Calculated properties

Task: estimate the r2SCAN meta-GGA result for a sheet of W3Te2S4 (remark: doubtful: the cell and its end members may not have kept one structure).
Answer: enthalpy of mixing from the two-dimensional end members WTe2 and WS2 of the same structure type 10.23 meV atom⁻¹